Simulation summary

Crystal  Symmetry  System  Functional  Remark  Result
amorphous 4:1:1 indium-gallium-zinc oxide  -  O atom (neighbours Ga at 1.94 Å (which has 6 O), In at 2.16 Å (6 O), In at 2.26 Å (6 O), In at 2.55 Å (6 O)), pristine, quenched model 4, 1 eV broadening, energies calibrated against the measured ZnO peak  r2SCAN with a full core hole  such values missed their lab check; a learned potential made the glass  photon energy at which the O K-edge absorption cross section first reaches 0.25 Mb 531.37 eV; center of gravity of the O K-edge absorption from 528 to 548 eV 538.25 eV; X-ray absorption peak energy E_p (O K edge, 1st of 2 peaks) 533.5 eV; O K-edge NEXAFS peak energy (2nd peak out of 2) 539.4 eV
3C-CSi  F-43m  Ba(Si) defect, 1 × 10^20 defects per cm^3, each with charge +2 and 4 unpaired electrons, no phonon scattering by free carriers  r2SCAN + T-matrix and Boltzmann transport  this method missed its lab check on dopants that give free carriers; the defect's scattering is probably a little low; leaves out scattering by the defect's spin or reorientation  average inverse phonon lifetime due to defects at 2 THz 5.3 ns⁻¹; average inverse phonon lifetime due to defects at 3 THz 920 ns⁻¹; average inverse phonon lifetime due to defects at 4 THz 91 ns⁻¹; average inverse phonon lifetime due to defects at 6 THz 50 ns⁻¹; average inverse phonon lifetime due to defects at 8 THz 120 ns⁻¹; average inverse phonon lifetime due to defects at 12 THz 110 ns⁻¹
CH3CCH on Mo(321)  -  -  rev-vdW-DF2  -  ΔZPVE on adsorption 0.03 eV; q_ads (Bader) -1.13 e; work-function difference between the surface with and without the adsorbate, one adsorbate per 1.11 nm² -0.26 eV; highest harmonic vibrational frequency of the adsorbate 2976 cm⁻¹
H2 adsorbed on silicon (100)-(2×1) terminated with one H per dimer atom  -  adsorbed without dissociation, 0.85/nm²  HSE06-D3//r2SCAN+rVV10  not checked against measurements  binding energy to the surface (negative if bound) -0.08 eV
fluorine adatom layer on the RhAl(110) surface exposing both aluminum and rhodium  -  simulation cell of 1.01 nm² in the surface plane  optB88-vdW//rev-vdW-DF2  not checked against measurements; the surface itself rearranges  average formation energy per adsorbed species at 9.9 per square nanometre, relative to F2 in the gas phase -3.67 eV
reaction SiCH3* → CH3* + Si* on Si-terminated hexagonal MoSi2(10-11)  -  -  RPBE//rev-vdW-DF2  -  energy barrier for the surface reaction from the adsorbed initial state 1.57 eV
Au2CaSi2  I4/mmm  structure optimized with r2SCAN  HSE  -  specific Sharvin conductance, (001) plane 0.541 ×10¹⁵ S/m²; specific Sharvin conductance, (100) plane 0.484 ×10¹⁵ S/m²; specific Sharvin conductance, (110) plane 0.471 ×10¹⁵ S/m²; specific Sharvin conductance, (101) plane 0.491 ×10¹⁵ S/m²; specific Sharvin conductance, (111) plane 0.474 ×10¹⁵ S/m²
amorphous 1:2:1 indium-gallium-zinc oxide  -  O atom (bonded to 3 In and 1 Zn; 2.69 Å from the defect) at interstitial H (charge -1; as a hydroxyl; nearest metals Ga at 2.3 Å, In at 2.5 Å, Ga at 2.6 Å, In at 2.8 Å and Ga at 2.9 Å)  r²SCAN  such values missed their lab check; a learned potential made the glass; it may ionize in a larger cell; metals trap two of the electrons, and in HSE06 such forms are almost never as stable as charge +1; includes a lasting rearrangement of the glass  ¹⁷O QCC (C_Q) 2.37 MHz; EFG asymmetry parameter η 0.73
perovskite SrTiO3 with 1 La for Sr and 1 Na for Sr in 4 formula units  -  lowest arrangement found, stress-free, space group P1  r2SCAN+rVV10  not checked against measurements; its symmetry isn't settled  average Sr bond length 2.707 Å; smallest nearest-neighbor distance around Sr 2.551 Å; Sr-site ECoN 11.1; largest deviation of Sr from its ideal lattice site 0.04 Å; average Na bond length 2.705 Å; smallest nearest-neighbor distance around Na 2.494 Å
gas-phase dissociation Si(OMe)3(O2CH)⁺ → Si(OMe)3 + O2CH⁺ (rearranged)  -  -  ωB97M-V//ωB97X-D3(BJ)  not checked against measurements  energy of dissociation at 0 K 3.41 eV
solid In(dmap)2(Me)  -  molecular solid, space group: P-1, formula units per primitive cell: 2, packing: hypothetical, from the Ga analog  rev-vdW-DF2  -  calculated density 1.474 g/cm^3
gaseous SiMe(SiH3)  -  name: methyl(silyl)silicon  binary-encounter-Bethe (BEB) theory on Hartree-Fock orbitals with an ωB97M-V threshold  not checked against measurements  electron-impact total ionization cross section (TICS) at 10 eV 0.630 Å²; electron-impact total ionization cross section (TICS) at 12 eV 1.40 Å²; electron-impact total ionization cross section (TICS) at 15 eV 2.92 Å²; electron-impact total ionization cross section (TICS) at 20 eV 5.72 Å²; electron-impact total ionization cross section (TICS) at 30 eV 9.29 Å²; electron-impact total ionization cross section (TICS) at 50 eV 11.4 Å²
bare Ru(0001) surface  -  reaction HfCp(NMe2)3 → Hf(C5H5)(NMe2)2* + NMe2* (HfCp(NMe2)3 = (cyclopentadienyl)tris(dimethylamido)hafnium) at a full inhibitor layer of butanoic acid (bound by nPrCOOH → C4H7O2* + ½ H2; 6.3 per nm²), 1.57 nm² supercell, gas pressure 10 Pa  transition-state theory on optB88-vdW//r2SCAN+rVV10  not checked against measurements; a surface atom is drawn up, over an unknown barrier; an inhibitor lifts off the surface, over an unknown barrier; from a constrained structure, not a true saddle; includes a rearrangement of the surface; its electronic state is in doubt; the inhibitors move aside, over an unknown barrier; with estimated vibrations  Arrhenius E_a of the reaction from the adsorbed state at 250 °C 5.77 eV; log10 of the rate constant from the adsorbed state in s⁻¹ at 250 °C -47.3; log10 of the reaction probability per impingement at T = 250 °C -59.6
amorphous Al2O3 with 7.2 OH per nm²  -  reaction O-H* + Mo(NtBu)2(NMe2)2 → O-Mo(NtBu)2(NMe2)* + HNMe2 (Mo(NtBu)2(NMe2)2 = bis(tert-butylimido)bis(dimethylamido)molybdenum) at a full inhibitor layer of ethanol (bound by EtOH + OH* → C2H5O* + H2O; 5.4 per nm²), less one molecule per cell,, 1.11 nm² cell, gas at 10 Pa  transition-state theory on rev-vdW-DF2//r2SCAN+rVV10  not checked against measurements; crowded by its periodic images; from a constrained structure, not a true saddle; one patch of a glass that a learned potential made; the slab has a lower form; the top may be a constrained point on the way into the layer; with estimated vibrations  base-10 logarithm of the per-site net rate in s⁻¹ at 150 °C, assuming no competing reactions -24.8; base-10 logarithm of the per-site net rate in s⁻¹ at 250 °C, assuming no competing reactions -21.6; base-10 logarithm of the per-site net rate in s⁻¹ at 350 °C, assuming no competing reactions -19.4
Si3Ge (space group P-4m2) in which Al replaces 3.12% of the Ge atoms (3.8×10²⁰ cm⁻³)  -  ordered-alloy model without spin-orbit coupling, periodic arrangement of neutral dopant atoms, undoped bulk r2SCAN cell dimensions  HSE06 on r2SCAN geometries  not checked against measurements  energy of the conduction valley at 0.33 of the way from Γ to Z relative to the band edge (undoped host) 0.180 eV; change on doping in the energy of the conduction valley at 0.33 of the way from Γ to Z relative to the band edge -0.010 eV
S substituting for Al at the coincidence interface of Al-terminated θ-CuAl2(001) with TiN(001)  -  solute coverage 1 atom per 0.72 nm², 1:4 coincidence cell, 0° rotation, TiN strained 0.3% and 0.3%  r²SCAN  not checked against measurements; an idealized interface, with no sites tried inside the TiN  surface segregation energy from a substitutional site in bulk CuAl2 to the TiN fracture surface (negative if favorable) -0.56 eV
V_O–2H complex near the a-Al2O3/bixbyite In2O3(001) interface  -  0.0 Å inside the bixbyite In2O3 layer, measured from interface 1  r²SCAN  one site in one model; not checked against measurements  defect passivation energy for atom exchange with H2 molecules at a mid-gap Fermi level in bixbyite-type In2O3 (negative when exothermic) -1.40 eV
HCOOH adsorbed on a bare CoSi2(111) slab with a Si-Co-Si surface trilayer  -  adsorbed without dissociation, 0.91/nm²  rev-vdW-DF2  not checked against measurements; at best metastable, as a reacted form is lower in r2SCAN+rVV10  binding energy to the surface (negative if bound) -0.66 eV
Ni(tmeda)Cl2 adsorbed on Ni-terminated δ-Ni2Si(100) (axes b < a < c)  -  tmeda: tetramethylethylenediamine  r2SCAN+rVV10//rev-vdW-DF2  the same calculation in rev-vdW-DF2 missed its lab check; may be bound too weakly, as this method favours another spin  ΔE_ads (negative for stable adsorption) -2.32 eV; ΔE_f (vs. Ni(s), CH4(g), NH3(g), HCl(g), H2(g)) 2.75 eV
a-InGaZnO4 (low density, 5.24 g/cc)  -  H atom (neighbours Zn at 1.74 Å (which has 4 O); nearest O at 2.22 and 2.39 Å) with the most spin in its sphere at interstitial H (charge 0; as H on metal; nearest metals Zn at 1.7 Å, Zn at 2.3 Å, Zn at 2.9 Å, Ga at 3.1 Å and In at 3.4 Å)  r²SCAN  a learned potential made the glass; this form is never the stable one in HSE06  s-orbital spin population in the atom's PAW sphere 0.271 electrons
monoclinic (P21/c) ZrO2 with Y on 3.12% of the cation sites, Sc on 3.12% of the cation sites and compensating vacancies on 1.56% of the O sites  -  stress-free, one quasi-random Zr30YScO63 cell  r²SCAN  -  average low-frequency dielectric constant at constant strain 19.8; ε_min^S (static, smallest principal value) 16.6; middle principal static relative permittivity at fixed strain 20.7; maximum principal static dielectric constant, strain-clamped 22.2
reaction RhCp(CO)2* → RhCp(CO)* + CO* on Rh(111) precovered with 5.1 O per nm²  -  simulation cell of 1.57 nm² in the surface plane  RPBE//rev-vdW-DF2  the saddle has no imaginary mode on a rigid slab  energy barrier for the surface reaction from the adsorbed initial state 0.04 eV; energy of the activated complex relative to the reactant in the gas phase -0.73 eV; difference in gas-referenced transition-state energy between the covered and clean surfaces (covered − clean) 0.66 eV
OH-terminated amorphous SiO2 (4.1 OH nm⁻²)  -  reaction Ru(tmm)(CO)3 → Ru(tmm)(CO)2* + CO (Ru(tmm)(CO)3 = tricarbonyl(trimethylenemethane)ruthenium) at a full inhibitor layer of (3-aminopropyl)triethoxysilane (bound by APTES + H* → SiC7H18NO2* + C2H6O; 1.4 per nm²), 1.45 nm² supercell, gas pressure 10 Pa  transition-state theory on optB88-vdW//r2SCAN+rVV10  not checked against measurements; from a constrained structure, not a true saddle; one patch of a glass that a learned potential made; other bonds change too; the slab has a lower form; with estimated vibrations  base-10 logarithm of the per-site net rate in s⁻¹ at 150 °C, assuming no competing reactions -18.1; base-10 logarithm of the per-site net rate in s⁻¹ at 250 °C, assuming no competing reactions -15.0; base-10 logarithm of the per-site net rate in s⁻¹ at 350 °C, assuming no competing reactions -12.8
S site substituted by O2 in free-standing 2D 1T-ZrS2  -  -  r2SCAN+rVV10  the same atoms are lower as another defect; a lower bound, as the guest's own compounds aren't counted; not checked against measurements  E_form of the neutral defect, Zr-rich, O reference: O2 gas -6.39 eV; E_form of the neutral defect, S-rich, O reference: O2 gas -3.79 eV
an O vacancy near the interface of amorphous Al2O3 on β-Ga2O3(-201)  -  0.7 Å into the amorphous Al2O3 from interface 2, at a site bonded to 2 Al + 2 Ga  TASK  one site in one model; a lower structure may be missing; the same calculation in HSE06 missed its lab check  effective Hubbard correlation energy U of the defect at charge +1 -0.19 eV
single Zr atom on suspended single-layer 1H-MoS2 with one V_S in the top face  -  -  r2SCAN+rVV10  this method missed its lab check  E_bind at the most favourable binding site, free-atom reference, positive when bound 6.73 eV; saddle-point energy for permeation relative to the free atom -1.31 eV; energy relative to bulk Zr at its deepest site -0.77 eV; energy relative to bulk Zr at the transition state for passing through 4.65 eV; most favorable site energy, adatom on the perfect sheet as reference -3.77 eV; energy at the through-sheet saddle point with respect to an adatom on the defect-free sheet 1.65 eV
Hf0.5Zr0.5O2/SiO2 on Si(001)  -  O atom (bonded to 2 Si at 1.65 to 1.66 Å with an angle of 145°; 1.7 Å from the defect's centre; 0.1 Å into the Si from the Si/SiO2 interface at the channel's upper face) at a Si dangling bond (backed by two Si and one O) (charge 0; spin moment 1 μB; 0.6 Å into the Si from the Si/SiO2 interface at the channel's upper face) in a stack  HSE  one small model of the interface  oxygen partial atomic charge (IAO scheme, ground state) -0.89 e
β-Si3N4  P63/m  Ge on N's site, in its lowest form at each charge  HSE  its two charges lie on unlike sites or axes; not checked against measurements  CTL (+1/-1) referenced to the valence band edge, cell volume changed hydrostatically by -1.5% 3.044 eV; CTL (+1/-1) referenced to the valence band edge, cell volume changed hydrostatically by +1.5% 3.142 eV; ε(+1/-1) − E_VBM at -2% biaxial (001) strain 2.650 eV; ε(+1/-1) − E_VBM at +2% biaxial (001) strain 3.535 eV; ε(+1/-1) − E_VBM for the lowest-energy orientation under [100] uniaxial stress at -1% strain 2.937 eV; ε(+1/-1) − E_VBM for the lowest-energy orientation under [100] uniaxial stress at +1% strain 3.085 eV
HfF4 + HCl → HfClF3 + HF TS (protolysis, gas phase)  -  on the singlet surface  ωB97X-D3(BJ)  -  Hf-F distance (breaking bond) 2.11 Å; Mayer bond order of the scissile hafnium–fluorine bond 0.54; H-Cl distance (breaking bond) 1.51 Å; Mayer bond order of the scissile hydrogen–chlorine bond 0.55; bond-forming Hf···Cl distance 2.63 Å; Mayer bond order (MBO) of the Hf–Cl bond being formed 0.51
Mo3Al  Pm-3n  off-center N on Al's site  r2SCAN + defect scattering theory  not checked against measurements  Δρ_0/c in the dilute limit 29.0 μΩ cm per at.%
*CH3C(CH3)OH → *CH3C(CH3)O + *H over Co(0001)  -  -  harmonic transition-state theory on r2SCAN+rVV10//rev-vdW-DF2  the same calculation in rev-vdW-DF2 missed its lab check on barriers  200 °C forward rate constant, log10(k/s⁻¹) 6.6; 300 °C forward rate constant, log10(k/s⁻¹) 7.7; 400 °C forward rate constant, log10(k/s⁻¹) 8.6; log10 of the reverse rate coefficient in s⁻¹ per surface site at 300 °C, for unit coverages of the reacting species -2.8
am-Ga2O3  -  Ga atom (bonded to 4 O; 3.66 Å from the defect) at interstitial H (charge -1; as a hydroxyl; nearest metals Ga at 2.4 Å, Ga at 2.7 Å, Ga at 3.6 Å, Ga at 3.7 Å and Ga at 3.7 Å)  HSE06 on r2SCAN geometries  such values missed their lab check; a learned potential made the glass; metals trap two of the electrons, and in HSE06 such forms are almost never as stable as charge +1  quadrupole interaction constant C_Q of the ⁷¹Ga nucleus -24.0 MHz